Calculated properties

In4GaP5 [R3m], (11-20) surface, 8.3 Å film / DFT-HSE06 / ionization potential (IP) 5.70 eV
ordered Na2Si0.5Ge0.5S3 [Cm] / DFT-PBE / electron effective mass m* 1.48 m₀